First-principles data

Formula & Space group & System & Method & Remark & Result \\
\hline
CsCl-type MgY & - & - & RPBE + Boltzmann transport with electron-phonon scattering & the same calculation in r2SCAN missed its lab check & intrinsic (phonon-limited) resistivity ρ at 295 K 35.2 μΩ·cm; EMFP at 295 K (ρλ product / phonon-limited resistivity) 3.40 nm \\
BaGe (barium monogermanide) & Cmcm & axis convention c < a < b & PBEsol + Boltzmann transport with electron-phonon scattering & the same calculation in r2SCAN missed its lab check & ρ_ph along the a axis at 295 K 81.7 μΩ·cm; electrical resistivity due to phonon scattering at 295 K, current along b 187 μΩ·cm; electron-phonon resistivity at 295 K along [001] 35.8 μΩ·cm; electron-phonon resistivity ρ_e-ph at 295 K (inverse of the orientationally averaged conductivity) 65.9 μΩ·cm; EMFP at 295 K (ρλ product / phonon-limited resistivity) 7.24 nm \\
L12 PdCu3 & Pm-3m & - & r2SCAN + spin-orbit coupling + Boltzmann transport & the same calculation in r2SCAN missed its lab check & intrinsic (phonon-limited) resistivity ρ at 295 K 2.80 μΩ·cm; intrinsic (phonon-limited) resistivity ρ at 373 K 3.57 μΩ·cm; intrinsic (phonon-limited) resistivity ρ at 673 K 6.29 μΩ·cm \\
β′-ZnAg & - & - & PBEsol + Boltzmann transport with electron-phonon scattering & the same calculation in r2SCAN missed its lab check & intrinsic (phonon-limited) resistivity ρ at 295 K 5.23 μΩ·cm; EMFP at 295 K (ρλ product / phonon-limited resistivity) 15.3 nm \\
lithium nickel nitride (Li₅Ni₃N₃) & P6̄2m & - & r2SCAN + Boltzmann transport & this method missed its lab check & ρ_ph along the a axis at 295 K 51.1 μΩ·cm; electron-phonon resistivity at 295 K along [001] 0.926 μΩ·cm; orientationally averaged phonon-limited resistivity at 295 K 2.68 μΩ·cm \\
Ba-Pb compound BaPb & Cmcm & axis convention c < a < b & r2SCAN + Boltzmann transport with electron-phonon scattering & this method missed its lab check & ρ_ph along the a axis at 295 K 43.9 μΩ·cm; electrical resistivity due to phonon scattering at 295 K, current along b 199 μΩ·cm; electron-phonon resistivity at 295 K along [001] 30.0 μΩ·cm; electron-phonon resistivity ρ_e-ph at 295 K (inverse of the orientationally averaged conductivity) 49.1 μΩ·cm; EMFP at 295 K (ρλ product / phonon-limited resistivity) 11.4 nm \\
calcium palladium phosphide (CaPd₂P₂) & I4/mmm & - & RPBE + Boltzmann transport & the same calculation in r2SCAN missed its lab check & ρ_ph along the a axis at 295 K 33.4 μΩ·cm; electron-phonon resistivity at 295 K along [001] 12.6 μΩ·cm; orientationally averaged phonon-limited resistivity at 295 K 21.5 μΩ·cm \\
Ca-Ag compound CaAg & Cmcm & a < c < b & RPBE + Boltzmann transport with electron-phonon scattering & the same calculation in r2SCAN missed its lab check & ρ_ph along the a axis at 295 K 14.5 μΩ·cm; electrical resistivity due to phonon scattering at 295 K, current along b 11.7 μΩ·cm; electron-phonon resistivity at 295 K along [001] 6.93 μΩ·cm; electron-phonon resistivity ρ_e-ph at 295 K (inverse of the orientationally averaged conductivity) 10.1 μΩ·cm; EMFP at 295 K (ρλ product / phonon-limited resistivity) 14.3 nm \\
Ti-Ni-Cu compound TiNi₂Cu & Pmmn & a < b setting & RPBE + Boltzmann transport & the same calculation in r2SCAN missed its lab check & ρ_ph along the a axis at 295 K 11.4 μΩ·cm; electrical resistivity due to phonon scattering at 295 K, current along b 13.5 μΩ·cm; electron-phonon resistivity at 295 K along [001] 29.7 μΩ·cm; orientationally averaged phonon-limited resistivity at 295 K 15.4 μΩ·cm \\
MoIr3 & P63/mmc & - & r2SCAN + spin-orbit coupling + Boltzmann transport & the same calculation in r2SCAN missed its lab check & ρ_ph along the a axis at 295 K 17.7 μΩ·cm; electron-phonon resistivity at 295 K along [001] 16.5 μΩ·cm; orientationally averaged phonon-limited resistivity at 295 K 17.3 μΩ·cm \\
Zr-Au compound ZrAu₃ & Pmmn & a < b setting & r2SCAN + Boltzmann transport & this method missed its lab check & ρ_ph along the a axis at 295 K 32.1 μΩ·cm; electrical resistivity due to phonon scattering at 295 K, current along b 20.1 μΩ·cm; electron-phonon resistivity at 295 K along [001] 42.5 μΩ·cm; orientationally averaged phonon-limited resistivity at 295 K 28.7 μΩ·cm \\
V-Ir compound VIr₃ & Pm3̄m & - & r2SCAN + Boltzmann transport & this method missed its lab check & intrinsic (phonon-limited) resistivity ρ at 295 K 10.7 μΩ·cm; intrinsic (phonon-limited) resistivity ρ at 373 K 13.9 μΩ·cm; intrinsic (phonon-limited) resistivity ρ at 673 K 26.4 μΩ·cm \\
half-Heusler PdMgSb & - & - & r2SCAN + Boltzmann transport with electron-phonon scattering & this method missed its lab check & intrinsic (phonon-limited) resistivity ρ at 295 K 10.3 μΩ·cm; EMFP at 295 K (ρλ product / phonon-limited resistivity) 11.1 nm \\
PdBi & P63/mmc & - & r2SCAN + spin-orbit coupling + Boltzmann transport & the same calculation in r2SCAN missed its lab check & ρ_ph along the a axis at 295 K 13.3 μΩ·cm; electron-phonon resistivity at 295 K along [001] 17.0 μΩ·cm; orientationally averaged phonon-limited resistivity at 295 K 14.4 μΩ·cm \\
alpha-Rh₂As & - & - & r2SCAN + Boltzmann transport with electron-phonon scattering & this method missed its lab check & intrinsic (phonon-limited) resistivity ρ at 295 K 4.44 μΩ·cm; EMFP at 295 K (ρλ product / phonon-limited resistivity) 23.2 nm \\
alpha-ThSi2-type lanthanum disilicide & - & - & r2SCAN + Boltzmann transport & this method missed its lab check & ρ_ph along the a axis at 295 K 22.3 μΩ·cm; electron-phonon resistivity at 295 K along [001] 23.8 μΩ·cm; orientationally averaged phonon-limited resistivity at 295 K 22.8 μΩ·cm \\
B19 CdMg & - & cell setting with b < a < c & RPBE + Boltzmann transport with electron-phonon scattering & the same calculation in r2SCAN missed its lab check; may not be converged & ρ_ph along the a axis at 295 K 6.61 μΩ·cm; electrical resistivity due to phonon scattering at 295 K, current along b 6.06 μΩ·cm; electron-phonon resistivity at 295 K along [001] 8.42 μΩ·cm; electron-phonon resistivity ρ_e-ph at 295 K (inverse of the orientationally averaged conductivity) 6.90 μΩ·cm; EMFP at 295 K (ρλ product / phonon-limited resistivity) 16.3 nm \\
RhB & P63/mmc & - & r2SCAN + spin-orbit coupling + Boltzmann transport & the same calculation in r2SCAN missed its lab check & ρ_ph along the a axis at 295 K 8.61 μΩ·cm; electron-phonon resistivity at 295 K along [001] 5.76 μΩ·cm; orientationally averaged phonon-limited resistivity at 295 K 7.39 μΩ·cm \\
PbTi₂C MAX phase & - & - & PBEsol + Boltzmann transport & the same calculation in r2SCAN missed its lab check & ρ_ph along the a axis at 295 K 13.5 μΩ·cm; electron-phonon resistivity at 295 K along [001] 46.5 μΩ·cm; orientationally averaged phonon-limited resistivity at 295 K 17.7 μΩ·cm \\
fcc iridium & Fm3̄m & - & RPBE + Boltzmann transport & - & intrinsic (phonon-limited) resistivity ρ at 295 K 5.01 μΩ·cm; intrinsic (phonon-limited) resistivity ρ at 373 K 6.44 μΩ·cm; intrinsic (phonon-limited) resistivity ρ at 673 K 11.9 μΩ·cm \\
MnP-type NiSi & Pnma & - & PBEsol + Boltzmann transport & the same calculation in r2SCAN missed its lab check & ρ_ph along the a axis at 295 K 8.35 μΩ·cm; electrical resistivity due to phonon scattering at 295 K, current along b 8.87 μΩ·cm; electron-phonon resistivity at 295 K along [001] 8.71 μΩ·cm; orientationally averaged phonon-limited resistivity at 295 K 8.64 μΩ·cm \\
Ba-Hg compound BaHg & Pm3̄m & - & PBEsol + Boltzmann transport with electron-phonon scattering & the same calculation in r2SCAN missed its lab check & intrinsic (phonon-limited) resistivity ρ at 295 K 20.4 μΩ·cm; EMFP at 295 K (ρλ product / phonon-limited resistivity) 6.82 nm \\
B32 lithium aluminide & - & - & RPBE + Boltzmann transport & the same calculation in r2SCAN missed its lab check & intrinsic (phonon-limited) resistivity ρ at 295 K 35.3 μΩ·cm; intrinsic (phonon-limited) resistivity ρ at 373 K 44.5 μΩ·cm; intrinsic (phonon-limited) resistivity ρ at 673 K 68.1 μΩ·cm \\
Li-Au-In compound Li₂AuIn & F4̄3m & - & RPBE + Boltzmann transport & the same calculation in r2SCAN missed its lab check; the phonons aren't converged & intrinsic (phonon-limited) resistivity ρ at 295 K 12.3 μΩ·cm; intrinsic (phonon-limited) resistivity ρ at 373 K 15.8 μΩ·cm; intrinsic (phonon-limited) resistivity ρ at 673 K 28.8 μΩ·cm \\
Ni₂B (dinickel boride) & I4/mcm & - & r2SCAN + Boltzmann transport & this method missed its lab check & ρ_ph along the a axis at 295 K 9.46 μΩ·cm; electron-phonon resistivity at 295 K along [001] 6.05 μΩ·cm; orientationally averaged phonon-limited resistivity at 295 K 7.97 μΩ·cm \\
Li-Pt-In compound LiPtIn₂ & Fm3̄m & - & PBEsol + Boltzmann transport with electron-phonon scattering & the same calculation in r2SCAN missed its lab check & intrinsic (phonon-limited) resistivity ρ at 295 K 11.1 μΩ·cm; EMFP at 295 K (ρλ product / phonon-limited resistivity) 10.5 nm \\
Hf-Ag compound HfAg & P4/nmm & - & r2SCAN + Boltzmann transport with electron-phonon scattering & this method missed its lab check & ρ_ph along the a axis at 295 K 14.8 μΩ·cm; electron-phonon resistivity at 295 K along [001] 21.8 μΩ·cm; electron-phonon resistivity ρ_e-ph at 295 K (inverse of the orientationally averaged conductivity) 16.6 μΩ·cm; EMFP at 295 K (ρλ product / phonon-limited resistivity) 8.34 nm \\
half-Heusler SnAuMg & - & - & r2SCAN + spin-orbit coupling + Boltzmann transport & the same calculation in r2SCAN missed its lab check & intrinsic (phonon-limited) resistivity ρ at 295 K 8.48 μΩ·cm; intrinsic (phonon-limited) resistivity ρ at 373 K 10.9 μΩ·cm; intrinsic (phonon-limited) resistivity ρ at 673 K 19.8 μΩ·cm \\
Li-Mg-Ga compound LiMg₂Ga & Fm3̄m & - & PBEsol + Boltzmann transport with electron-phonon scattering & the same calculation in r2SCAN missed its lab check & intrinsic (phonon-limited) resistivity ρ at 295 K 24.4 μΩ·cm; EMFP at 295 K (ρλ product / phonon-limited resistivity) 7.83 nm \\
NaCl-type lanthanum monoselenide & - & - & r2SCAN + Boltzmann transport with electron-phonon scattering & this method missed its lab check; without dispersion, so weakly bound layers or chains may lie too far apart & intrinsic (phonon-limited) resistivity ρ at 295 K 22.6 μΩ·cm; EMFP at 295 K (ρλ product / phonon-limited resistivity) 5.45 nm \\
Zr₂Si (dizirconium silicide) & I4/mcm & - & RPBE + Boltzmann transport & the same calculation in r2SCAN missed its lab check & ρ_ph along the a axis at 295 K 33.5 μΩ·cm; electron-phonon resistivity at 295 K along [001] 12.4 μΩ·cm; orientationally averaged phonon-limited resistivity at 295 K 21.4 μΩ·cm \\
Al-Re compound Al₆Re & Cmcm & - & r2SCAN + spin-orbit coupling + Boltzmann transport & the same calculation in r2SCAN missed its lab check & ρ_ph along the a axis at 295 K 79.5 μΩ·cm; electrical resistivity due to phonon scattering at 295 K, current along b 42.4 μΩ·cm; electron-phonon resistivity at 295 K along [001] 45.5 μΩ·cm; orientationally averaged phonon-limited resistivity at 295 K 51.6 μΩ·cm \\